Computed values

## clean NiSi(010) (Pnma setting, b the shortest axis), surface Ni atom (bonded to 4 Si, and to 2 C of the adsorbate; 0.2 Å above the adsorbate-free surface's top heavy atom) beside intact adsorbed MgCp2, surface coverage 0.89 nm⁻²
r2SCAN ΔSCF on r2SCAN+rVV10 geometries results
remark: its lab check passed, but had no case like this; the thin slab distorts; the surface is metastable, as it has a lower form; partly dissociated, with a bond stretched by over 18%; its calibration, in a metal, may not carry over; at best metastable, as a reacted form is lower
Ni 2p3/2 core-electron binding energy (CEBE) from E_F on a scale anchored to one measured line: 853.05 eV